Relaxed structures from a DFT study of Al(N(CH3)2)3 adsorbed on Al-terminated RuAl(100) precovered with 1.9 (EtCp) per nm²

They can include metastable forms and reference structures, such as a clean host or a free molecule. Learned potentials proposed many of the starting structures, and made any amorphous part.

A slab (Al73C27H45N3Ru54), relaxed in rev-vdW-DF2 with the first 72 atoms held:
202
Lattice="12.6974 0 0 0 12.6974 0 0 0 30" pbc="T T F"
Al 0 0 6
Al 4.233 0 6
Al 8.465 0 6
Al 2.116 2.116 6
Al 6.349 2.116 6
Al 10.581 2.116 6
Al 0 4.233 6
Al 4.233 4.233 6
Al 8.465 4.233 6
Al 2.116 6.349 6
Al 6.349 6.349 6
Al 10.581 6.349 6
Al 0 8.465 6
Al 4.233 8.465 6
Al 8.465 8.465 6
Al 2.116 10.581 6
Al 6.349 10.581 6
Al 10.581 10.581 6
Ru 2.116 0 7.496
Ru 6.349 0 7.496
Ru 10.581 0 7.496
Ru 0 2.116 7.496
Ru 4.233 2.116 7.496
Ru 8.465 2.116 7.496
Ru 2.116 4.233 7.496
Ru 6.349 4.233 7.496
Ru 10.581 4.233 7.496
Ru 0 6.349 7.496
Ru 4.233 6.349 7.496
Ru 8.465 6.349 7.496
Ru 2.116 8.465 7.496
Ru 6.349 8.465 7.496
Ru 10.581 8.465 7.496
Ru 0 10.581 7.496
Ru 4.233 10.581 7.496
Ru 8.465 10.581 7.496
Al 0 0 8.993
Al 4.233 0 8.993
Al 8.465 0 8.993
Al 2.116 2.116 8.993
Al 6.349 2.116 8.993
Al 10.581 2.116 8.993
Al 0 4.233 8.993
Al 4.233 4.233 8.993
Al 8.465 4.233 8.993
Al 2.116 6.349 8.993
Al 6.349 6.349 8.993
Al 10.581 6.349 8.993
Al 0 8.465 8.993
Al 4.233 8.465 8.993
Al 8.465 8.465 8.993
Al 2.116 10.581 8.993
Al 6.349 10.581 8.993
Al 10.581 10.581 8.993
Ru 2.116 0 10.489
Ru 6.349 0 10.489
Ru 10.581 0 10.489
Ru 0 2.116 10.489
Ru 4.233 2.116 10.489
Ru 8.465 2.116 10.489
Ru 2.116 4.233 10.489
Ru 6.349 4.233 10.489
Ru 10.581 4.233 10.489
Ru 0 6.349 10.489
Ru 4.233 6.349 10.489
Ru 8.465 6.349 10.489
Ru 2.116 8.465 10.489
Ru 6.349 8.465 10.489
Ru 10.581 8.465 10.489
Ru 0 10.581 10.489
Ru 4.233 10.581 10.489
Ru 8.465 10.581 10.489
Al 0.023 4.221 11.949
Al 8.443 4.226 11.936
Al 2.143 6.329 11.946
Al 2.091 2.116 11.954
Al 6.371 2.107 11.964
Al 10.565 2.091 11.961
Al 4.232 4.265 11.972
Al 6.341 6.372 11.973
Al 10.586 6.394 11.968
Al 4.282 8.474 11.99
Al 8.47 8.494 12.034
Al 12.665 8.473 11.969
Al 2.123 10.593 11.972
Al 6.375 10.575 12.027
Al 10.534 10.578 12.03
Al -0.001 12.687 11.951
Al 4.228 12.663 11.959
Al 8.459 12.675 11.982
Ru 4.215 2.116 13.377
Ru 10.587 4.226 13.378
Ru 0.036 6.335 13.425
Ru 2.12 8.448 13.393
Ru 6.297 0.012 13.5
Ru 10.585 0.027 13.509
Ru 12.691 2.13 13.474
Ru 8.45 2.175 13.545
Ru 6.346 4.192 13.501
Ru 2.11 4.251 13.51
Ru 4.208 6.348 13.541
Ru 8.496 6.305 13.476
Ru 0.002 10.554 13.502
Ru 2.135 12.676 13.505
Ru 6.363 8.511 13.613
Ru 10.61 8.469 13.605
Ru 4.219 10.594 13.576
Ru 8.449 10.528 13.936
Al 0.03 0.013 14.717
Al 8.43 0.102 14.698
Al 6.345 6.305 14.705
Al 2.122 2.133 14.809
Al 10.617 2.211 14.938
Al 0.002 4.231 14.918
Al 4.223 4.187 14.922
Al 8.507 4.263 14.868
Al 10.686 6.263 14.888
Al 2.094 6.373 14.938
Al 0.043 8.406 14.948
Al 4.181 8.466 14.874
Al 4.181 0.073 14.954
Al 6.244 2.111 14.986
Al 8.541 8.202 14.958
Al 2.077 10.482 14.953
Al 10.722 10.667 14.981
Al 6.202 10.724 15.058
Al 8.492 10.296 16.505
H 7.399 0.332 16.8
H 9.596 0.317 16.814
C 5.205 2.092 16.805
C 4.286 3.351 16.823
C 11.875 4.193 16.78
C 10.935 5.426 16.805
C 0.912 8.322 16.794
C 1.88 9.549 16.844
C 4.211 0.887 16.875
C 10.927 2.975 16.927
C 1.835 7.085 16.911
H 6.311 8.127 16.922
N 8.415 8.391 16.984
N 10.288 10.985 17.024
H 1.514 12.526 17.076
H 11.299 0.137 17.217
C 2.896 1.467 17.221
C 2.94 2.843 17.154
C 9.622 4.887 17.2
H 7.226 6.645 17.247
C 3.173 8.963 17.266
N 6.864 11.017 17.258
H 2.084 3.481 17.398
C 9.644 3.521 17.367
H 4.616 6.07 17.377
H 11.32 6.234 17.443
C 3.104 7.591 17.419
H 10.457 8.035 17.432
C 10.297 12.406 17.4
H 8.311 1.854 17.493
H 11.328 2.145 17.524
H 4.636 4.123 17.525
H 8.746 5.473 17.476
H 1.398 6.236 17.459
C 7.189 7.737 17.451
H 1.544 10.338 17.538
H 4.493 0.066 17.552
H 12.595 4.233 17.621
H 11.582 9.402 17.628
H 4.002 9.573 17.619
H 5.862 2.11 17.692
H 0.252 8.318 17.678
C 7.129 12.404 17.667
C 1.738 0.675 17.756
H 0.839 1.316 17.784
H 12.234 11.023 17.834
C 9.488 8.033 17.936
C 11.317 10.413 17.917
C 8.534 2.78 18.036
H 7.612 3.386 17.999
H 6.237 0.17 18.106
C 4.133 6.746 18.106
H 5.812 9.433 18.243
H 9.332 7.031 18.348
C 6.198 10.429 18.437
H 7.93 12.459 18.425
H 4.919 7.398 18.512
H 7.057 7.855 18.539
H 10.062 12.53 18.473
H 5.347 11.066 18.74
H 9.513 8.732 18.79
H 2.797 5.199 18.902
H 11 10.428 18.976
H 2.865 12.11 19.145
C 2.017 0.113 19.158
C 3.544 5.921 19.258
H 6.885 10.376 19.306
C 8.871 2.46 19.501
H 1.14 12.265 19.54
H 9.793 1.865 19.581
H 4.336 5.354 19.771
H 2.254 0.923 19.864
H 8.053 1.896 19.977
H 3.056 6.577 19.995
H 9.026 3.387 20.072

A slab (Al73C27H45N3Ru54), relaxed in rev-vdW-DF2 with the first 72 atoms held:
202
Lattice="12.6974 0 0 0 12.6974 0 0 0 30" pbc="T T F"
Al 0 0 6
Al 4.233 0 6
Al 8.465 0 6
Al 2.116 2.116 6
Al 6.349 2.116 6
Al 10.581 2.116 6
Al 0 4.233 6
Al 4.233 4.233 6
Al 8.465 4.233 6
Al 2.116 6.349 6
Al 6.349 6.349 6
Al 10.581 6.349 6
Al 0 8.465 6
Al 4.233 8.465 6
Al 8.465 8.465 6
Al 2.116 10.581 6
Al 6.349 10.581 6
Al 10.581 10.581 6
Ru 2.116 0 7.496
Ru 6.349 0 7.496
Ru 10.581 0 7.496
Ru 0 2.116 7.496
Ru 4.233 2.116 7.496
Ru 8.465 2.116 7.496
Ru 2.116 4.233 7.496
Ru 6.349 4.233 7.496
Ru 10.581 4.233 7.496
Ru 0 6.349 7.496
Ru 4.233 6.349 7.496
Ru 8.465 6.349 7.496
Ru 2.116 8.465 7.496
Ru 6.349 8.465 7.496
Ru 10.581 8.465 7.496
Ru 0 10.581 7.496
Ru 4.233 10.581 7.496
Ru 8.465 10.581 7.496
Al 0 0 8.993
Al 4.233 0 8.993
Al 8.465 0 8.993
Al 2.116 2.116 8.993
Al 6.349 2.116 8.993
Al 10.581 2.116 8.993
Al 0 4.233 8.993
Al 4.233 4.233 8.993
Al 8.465 4.233 8.993
Al 2.116 6.349 8.993
Al 6.349 6.349 8.993
Al 10.581 6.349 8.993
Al 0 8.465 8.993
Al 4.233 8.465 8.993
Al 8.465 8.465 8.993
Al 2.116 10.581 8.993
Al 6.349 10.581 8.993
Al 10.581 10.581 8.993
Ru 2.116 0 10.489
Ru 6.349 0 10.489
Ru 10.581 0 10.489
Ru 0 2.116 10.489
Ru 4.233 2.116 10.489
Ru 8.465 2.116 10.489
Ru 2.116 4.233 10.489
Ru 6.349 4.233 10.489
Ru 10.581 4.233 10.489
Ru 0 6.349 10.489
Ru 4.233 6.349 10.489
Ru 8.465 6.349 10.489
Ru 2.116 8.465 10.489
Ru 6.349 8.465 10.489
Ru 10.581 8.465 10.489
Ru 0 10.581 10.489
Ru 4.233 10.581 10.489
Ru 8.465 10.581 10.489
Al 8.465 0.013 11.939
Al 6.341 2.118 11.946
Al 6.332 10.571 11.946
Al 10.596 10.581 11.947
Al 2.104 2.101 11.953
Al 10.592 2.114 11.956
Al 0.002 4.241 11.952
Al 4.24 4.254 11.954
Al 8.464 4.254 11.962
Al 2.122 6.359 12.006
Al 6.345 6.356 11.967
Al 10.58 6.357 11.959
Al 8.462 8.441 11.971
Al 0.037 8.47 12.002
Al 4.2 8.469 12.014
Al 2.116 10.549 11.985
Al 4.231 12.684 11.952
Al 12.696 12.692 11.954
Ru 8.47 10.575 13.431
Ru 2.123 0.026 13.498
Ru 6.34 0.001 13.498
Ru 10.572 0.008 13.508
Ru 4.219 2.107 13.501
Ru 8.466 2.136 13.485
Ru 2.12 4.145 13.506
Ru 6.383 4.231 13.5
Ru 10.557 4.231 13.479
Ru 0.019 6.388 13.533
Ru 6.351 8.472 13.541
Ru 10.583 8.475 13.516
Ru 4.252 10.566 13.542
Ru 12.665 10.558 13.533
Ru 12.695 2.104 13.552
Ru 4.217 6.388 13.563
Ru 8.467 6.362 13.572
Ru 2.116 8.411 13.973
Al 4.268 4.223 14.699
Al 12.66 4.229 14.694
Al 10.597 6.345 14.743
Al 2.11 10.681 14.727
Al 8.454 12.69 14.73
Al 12.686 12.679 14.745
Al 4.236 0.005 14.798
Al 6.375 2.115 14.753
Al 10.532 2.13 14.823
Al 6.344 6.343 14.763
Al 6.416 10.602 14.771
Al 10.504 10.603 14.815
Al 8.483 4.213 14.934
Al 2.11 6.088 14.893
Al 8.473 8.533 14.896
Al 2.108 2.04 15.007
Al 4.377 8.532 15.047
Al 12.56 8.533 15.018
Al 2.113 8.101 16.521
N 2.023 6.164 16.927
H 1.062 10.84 16.877
H 4.617 2.045 16.994
H 12.611 5.923 17.012
H 3.136 10.709 16.973
H 4.108 5.874 17.118
N 3.893 8.702 17.13
C 2.353 1.949 17.15
H 2.109 3.015 17.21
C 9.785 2.956 17.245
H 10.864 3.104 17.211
C 8.806 4.02 17.15
H 0.836 4.417 17.152
N 0.456 8.807 17.25
C 8.608 8.944 17.167
H 10.824 9.201 17.185
C 9.85 9.676 17.192
H 9.058 5.072 17.286
C 7.586 9.948 17.342
C 9.588 11.043 17.337
H 12.207 0.848 17.362
C 3.738 1.549 17.397
H 5.444 3.873 17.402
H 3.149 4.419 17.377
C 0.823 5.489 17.441
H 7.652 7.011 17.377
H 9.411 6.982 17.395
H 6.528 9.734 17.449
C 8.171 11.211 17.427
H 10.343 11.824 17.413
H 6.467 5.299 17.548
C 9.111 1.794 17.631
C 7.551 3.471 17.578
C 3.177 5.506 17.554
C 3.789 10.095 17.608
C 0.544 10.229 17.632
H 4.768 10.6 17.6
H 7.637 12.149 17.556
H 5.294 7.181 17.711
H 9.572 0.827 17.802
C 7.732 2.096 17.792
C 8.536 7.553 17.759
H 12.24 10.674 17.758
C 6.334 4.268 17.921
C 1.547 1.092 18.019
H 6.954 1.405 18.119
H 11.869 7.305 18.115
C 0.074 1.256 18.233
H 12.534 2.336 18.221
C 4.719 8.005 18.151
C 3.744 0.479 18.27
C 12.518 8.133 18.419
H 0.769 5.524 18.544
H 3.189 5.656 18.648
H 5.445 8.703 18.592
H 3.39 10.133 18.638
H 1.089 10.349 18.584
H 4.63 12.654 18.63
C 2.392 0.205 18.662
H 4.11 7.615 18.983
H 11.889 8.847 18.972
H 0.573 7.747 19.129
C 8.528 7.547 19.291
C 6.061 4.285 19.432
H 2.093 12.148 19.386
C 12.23 0.644 19.524
H 12.356 12.249 19.543
H 11.159 0.86 19.642
H 5.219 4.95 19.677
H 8.54 6.517 19.682
H 7.632 8.053 19.683
H 9.406 8.079 19.687
H 5.81 3.275 19.788
H 6.946 4.629 19.988
H 0.063 1.054 20.397

A slab (Al73C27H45N3Ru54), relaxed in rev-vdW-DF2 with the first 72 atoms held:
202
Lattice="12.6974 0 0 0 12.6974 0 0 0 30" pbc="T T F"
Al 0 0 6
Al 4.233 0 6
Al 8.465 0 6
Al 2.116 2.116 6
Al 6.349 2.116 6
Al 10.581 2.116 6
Al 0 4.233 6
Al 4.233 4.233 6
Al 8.465 4.233 6
Al 2.116 6.349 6
Al 6.349 6.349 6
Al 10.581 6.349 6
Al 0 8.465 6
Al 4.233 8.465 6
Al 8.465 8.465 6
Al 2.116 10.581 6
Al 6.349 10.581 6
Al 10.581 10.581 6
Ru 2.116 0 7.496
Ru 6.349 0 7.496
Ru 10.581 0 7.496
Ru 0 2.116 7.496
Ru 4.233 2.116 7.496
Ru 8.465 2.116 7.496
Ru 2.116 4.233 7.496
Ru 6.349 4.233 7.496
Ru 10.581 4.233 7.496
Ru 0 6.349 7.496
Ru 4.233 6.349 7.496
Ru 8.465 6.349 7.496
Ru 2.116 8.465 7.496
Ru 6.349 8.465 7.496
Ru 10.581 8.465 7.496
Ru 0 10.581 7.496
Ru 4.233 10.581 7.496
Ru 8.465 10.581 7.496
Al 0 0 8.993
Al 4.233 0 8.993
Al 8.465 0 8.993
Al 2.116 2.116 8.993
Al 6.349 2.116 8.993
Al 10.581 2.116 8.993
Al 0 4.233 8.993
Al 4.233 4.233 8.993
Al 8.465 4.233 8.993
Al 2.116 6.349 8.993
Al 6.349 6.349 8.993
Al 10.581 6.349 8.993
Al 0 8.465 8.993
Al 4.233 8.465 8.993
Al 8.465 8.465 8.993
Al 2.116 10.581 8.993
Al 6.349 10.581 8.993
Al 10.581 10.581 8.993
Ru 2.116 0 10.489
Ru 6.349 0 10.489
Ru 10.581 0 10.489
Ru 0 2.116 10.489
Ru 4.233 2.116 10.489
Ru 8.465 2.116 10.489
Ru 2.116 4.233 10.489
Ru 6.349 4.233 10.489
Ru 10.581 4.233 10.489
Ru 0 6.349 10.489
Ru 4.233 6.349 10.489
Ru 8.465 6.349 10.489
Ru 2.116 8.465 10.489
Ru 6.349 8.465 10.489
Ru 10.581 8.465 10.489
Ru 0 10.581 10.489
Ru 4.233 10.581 10.489
Ru 8.465 10.581 10.489
Al 8.494 0.005 11.945
Al 0.009 0.027 11.982
Al 2.102 2.087 11.974
Al 6.349 2.149 11.967
Al 10.593 2.127 11.977
Al 4.248 4.236 11.969
Al 8.464 4.23 11.97
Al 12.675 4.234 11.985
Al 6.356 6.346 11.988
Al 10.583 6.339 11.979
Al 2.109 6.364 11.992
Al 0.001 8.448 11.959
Al 4.231 8.466 11.964
Al 8.465 8.465 11.98
Al 2.129 10.58 11.971
Al 6.335 10.554 11.97
Al 10.574 10.574 11.952
Al 4.21 12.695 11.968
Ru 6.354 0.004 13.391
Ru 2.109 4.223 13.405
Ru 0.017 10.588 13.446
Ru 4.231 2.109 13.483
Ru 8.441 2.08 13.51
Ru 4.26 6.328 13.521
Ru 8.464 6.364 13.51
Ru 2.108 8.444 13.519
Ru 10.581 8.422 13.518
Ru 6.357 8.466 13.526
Ru 4.224 10.61 13.516
Ru 8.441 10.601 13.478
Ru 10.581 12.694 13.531
Ru 2.145 0.006 13.555
Ru 0.031 2.118 13.591
Ru 6.302 4.228 13.562
Ru 10.618 4.265 13.556
Ru 12.67 6.358 13.577
Al 8.453 4.214 14.69
Al 4.23 8.47 14.73
Al 10.583 10.554 14.72
Al 10.573 2.127 14.758
Al 0.006 8.518 14.806
Al 6.312 2.063 14.947
Al 2.166 2.155 14.924
Al 8.461 8.561 14.929
Al 2.095 10.565 14.876
Al 6.325 10.632 14.947
Al 0.012 12.632 14.865
Al 8.421 12.67 14.869
Al 4.305 0.015 14.98
Al 4.165 4.217 14.961
Al 0.074 4.263 14.967
Al 2.141 6.302 14.958
Al 6.397 6.348 14.979
Al 10.497 6.345 15.036
C 5.237 0.003 16.828
C 3.289 4.269 16.821
C 2.177 5.386 16.795
C 6.25 11.496 16.839
C 6.136 1.272 16.934
C 0.87 4.599 16.984
N 6.683 6.356 17.004
N 10.071 6.355 17.043
C 2.535 2.978 17.1
H 9.429 4.336 17.114
H 7.486 4.39 17.132
C 7.566 12.127 17.127
H 8.701 2.541 17.22
Al 8.352 7.417 17.215
H 3.931 10.328 17.159
C 7.469 0.798 17.296
H 5.661 8.191 17.338
C 1.775 10.372 17.27
C 1.402 11.745 17.254
C 12.681 11.837 17.256
H 2.104 12.578 17.269
H 12.087 0.039 17.408
C 1.203 3.277 17.409
H 5.75 4.47 17.394
H 4.604 6.74 17.36
H 10.969 8.229 17.417
H 3.154 8.751 17.384
C 0.548 9.621 17.366
C 12.169 10.511 17.373
H 8.457 11.564 17.414
H 3.04 2.103 17.527
H 5.735 2.096 17.544
H 0.054 5.099 17.507
H 11.114 10.26 17.493
H 11.989 2.32 17.608
C 6.693 4.998 17.586
H 2.317 6.089 17.641
H 12.065 6.841 17.642
H 0.525 8.547 17.552
H 6.011 10.722 17.591
H 3.985 4.452 17.655
C 10.017 5.044 17.712
C 5.594 7.136 17.65
C 3.113 9.814 17.688
H 4.556 12.64 17.699
H 9.527 1.088 17.798
H 11.014 4.595 17.827
C 11.033 7.198 17.788
C 8.573 1.644 17.851
C 0.259 2.384 18.146
H 0.674 1.371 18.203
H 9.103 9.911 18.299
H 6.862 5.027 18.677
H 9.561 5.124 18.717
H 5.678 7.107 18.75
H 10.806 7.209 18.868
N 8.334 8.068 18.933
C 8.847 9.386 19.231
C 3.351 9.917 19.201
C 8.305 2.065 19.303
H 7.368 2.636 19.386
H 4.322 9.477 19.476
H 3.351 10.97 19.521
C 0.016 2.887 19.579
H 12.276 3.896 19.59
H 9.124 2.692 19.686
H 2.561 9.393 19.76
H 8.105 10.015 19.77
H 9.764 9.355 19.863
H 8.217 1.181 19.952
H 7.662 6.339 19.954
H 12.029 2.209 20.111
H 0.962 2.926 20.139
C 8.024 7.358 20.153
H 8.912 7.263 20.82
H 7.241 7.874 20.752

A slab (Al73C27H45N3Ru54), relaxed in rev-vdW-DF2 with the first 72 atoms held:
202
Lattice="12.6974 0 0 0 12.6974 0 0 0 30" pbc="T T F"
Al 0 0 6
Al 4.233 0 6
Al 8.465 0 6
Al 2.116 2.116 6
Al 6.349 2.116 6
Al 10.581 2.116 6
Al 0 4.233 6
Al 4.233 4.233 6
Al 8.465 4.233 6
Al 2.116 6.349 6
Al 6.349 6.349 6
Al 10.581 6.349 6
Al 0 8.465 6
Al 4.233 8.465 6
Al 8.465 8.465 6
Al 2.116 10.581 6
Al 6.349 10.581 6
Al 10.581 10.581 6
Ru 2.116 0 7.496
Ru 6.349 0 7.496
Ru 10.581 0 7.496
Ru 0 2.116 7.496
Ru 4.233 2.116 7.496
Ru 8.465 2.116 7.496
Ru 2.116 4.233 7.496
Ru 6.349 4.233 7.496
Ru 10.581 4.233 7.496
Ru 0 6.349 7.496
Ru 4.233 6.349 7.496
Ru 8.465 6.349 7.496
Ru 2.116 8.465 7.496
Ru 6.349 8.465 7.496
Ru 10.581 8.465 7.496
Ru 0 10.581 7.496
Ru 4.233 10.581 7.496
Ru 8.465 10.581 7.496
Al 0 0 8.993
Al 4.233 0 8.993
Al 8.465 0 8.993
Al 2.116 2.116 8.993
Al 6.349 2.116 8.993
Al 10.581 2.116 8.993
Al 0 4.233 8.993
Al 4.233 4.233 8.993
Al 8.465 4.233 8.993
Al 2.116 6.349 8.993
Al 6.349 6.349 8.993
Al 10.581 6.349 8.993
Al 0 8.465 8.993
Al 4.233 8.465 8.993
Al 8.465 8.465 8.993
Al 2.116 10.581 8.993
Al 6.349 10.581 8.993
Al 10.581 10.581 8.993
Ru 2.116 0 10.489
Ru 6.349 0 10.489
Ru 10.581 0 10.489
Ru 0 2.116 10.489
Ru 4.233 2.116 10.489
Ru 8.465 2.116 10.489
Ru 2.116 4.233 10.489
Ru 6.349 4.233 10.489
Ru 10.581 4.233 10.489
Ru 0 6.349 10.489
Ru 4.233 6.349 10.489
Ru 8.465 6.349 10.489
Ru 2.116 8.465 10.489
Ru 6.349 8.465 10.489
Ru 10.581 8.465 10.489
Ru 0 10.581 10.489
Ru 4.233 10.581 10.489
Ru 8.465 10.581 10.489
Al 0.009 0.01 11.941
Al 2.114 2.083 11.949
Al 6.337 6.356 11.95
Al 8.419 0 12.024
Al 6.362 2.084 11.986
Al 10.575 2.13 11.955
Al 4.246 4.232 11.953
Al 8.47 4.217 11.971
Al 12.663 4.247 11.97
Al 10.602 6.341 11.952
Al 2.12 6.358 11.96
Al 0.004 8.462 11.956
Al 4.234 8.476 11.964
Al 8.466 8.493 11.961
Al 2.136 10.568 11.98
Al 6.345 10.617 12.033
Al 10.553 10.58 11.951
Al 4.26 12.678 11.995
Ru 2.101 4.23 13.391
Ru 8.458 6.339 13.45
Ru 10.588 0.006 13.468
Ru 0.029 2.138 13.505
Ru 4.217 2.119 13.463
Ru 10.586 4.243 13.543
Ru 6.332 4.261 13.493
Ru 4.225 6.314 13.504
Ru 0.05 6.371 13.533
Ru 2.099 8.419 13.505
Ru 6.358 8.454 13.512
Ru 10.602 8.465 13.488
Ru 0.004 10.575 13.47
Ru 2.095 12.676 13.535
Ru 8.469 2.148 13.55
Ru 4.226 10.577 13.575
Ru 8.443 10.59 13.612
Ru 6.366 12.677 13.994
Al 10.625 2.136 14.743
Al 10.593 6.364 14.724
Al 4.21 8.406 14.726
Al 10.616 10.57 14.738
Al 12.675 12.693 14.748
Al 4.114 0.037 14.818
Al 2.128 2.152 14.842
Al 6.314 2.248 14.766
Al 6.366 6.346 14.841
Al 8.497 8.404 14.769
Al 8.651 0.047 14.944
Al 4.147 4.224 14.913
Al 0.052 4.276 14.922
Al 8.452 4.319 14.914
Al 0.01 8.5 14.905
Al 2.05 10.521 14.88
Al 2.152 6.255 15.038
Al 6.322 10.391 15.032
Al 6.558 12.583 16.666
C 3.283 4.212 16.801
N 8.549 0.133 16.93
C 0.835 4.423 16.886
C 2.13 5.284 16.903
H 7.978 2.152 17.008
C 0.498 8.769 17.035
N 6.222 10.697 17.047
H 4.129 10.998 17.033
H 5.41 2.65 17.086
C 2.6 2.893 17.051
H 5.862 4.946 17.096
C 6.815 5.467 17.122
H 0.736 7.701 17.05
H 2.602 9.539 17.11
C 1.542 9.784 17.147
C 1.237 3.071 17.194
C 8.115 4.842 17.185
H 9.631 11.009 17.163
H 9.706 1.883 17.322
H 3.116 1.973 17.337
C 6.992 6.846 17.299
H 6.184 7.571 17.336
H 0.534 2.268 17.437
H 11.162 6.293 17.352
H 8.122 9.833 17.354
H 10.557 12.495 17.434
C 8.684 1.474 17.498
H 8.269 3.817 17.509
H 0.014 4.82 17.491
C 9.053 5.869 17.511
C 8.385 7.095 17.513
H 3.51 7.576 17.547
H 4.641 9.362 17.525
H 4.043 4.404 17.579
H 10.744 4.598 17.63
C 4.885 10.439 17.599
C 9.572 12.02 17.588
C 12.048 9.308 17.689
H 2.595 12.33 17.652
H 8.846 8.046 17.765
H 11.095 8.791 17.808
C 1.003 10.891 17.838
C 10.471 5.628 17.911
C 7.217 10.059 17.927
H 1.038 0.311 18.12
N 5.773 0.813 18.067
C 5.57 2.243 18.102
C 12.349 10.595 18.139
C 2.228 5.99 18.267
H 6.824 9.123 18.344
C 1.704 12.142 18.274
C 3.436 6.907 18.422
H 4.378 6.342 18.48
H 1.308 6.569 18.46
H 8.496 1.475 18.587
H 6.427 2.791 18.553
H 4.68 2.516 18.702
H 4.807 10.727 18.66
H 11.682 11.261 18.679
H 9.398 11.933 18.678
H 7.499 10.699 18.779
H 2.255 5.216 19.064
H 3.366 7.534 19.326
C 5.924 0.354 19.44
C 10.708 5.841 19.413
H 6.122 11.976 19.504
H 11.754 5.626 19.679
H 10.488 6.879 19.703
C 2.109 12.096 19.755
H 2.805 11.265 19.946
H 5.011 0.56 20.034
H 6.758 0.875 19.963
H 10.054 5.181 20.003
H 2.598 0.338 20.055
H 1.229 11.945 20.397
